Compound & Case & Method & Remark & Stable charge with the Fermi level at the VBM of amorphous Si3N4 [e] & Stable charge with the Fermi level at the CBM of amorphous Si3N4 [e] \\
\hline
V_N near the interface of SiO$_{2}$ and Si$_{3}$N$_{4}$, with SiO$_{2}$ on top & 3-coordinated site (all Si) in amorphous Si$_{3}$N$_{4}$, 0.7 Å away from interface 1 & HSE06 hybrid DFT & one site in one model; shallow levels aren't counted; the defect moves or rebonds away from this site & 1 & -1 \\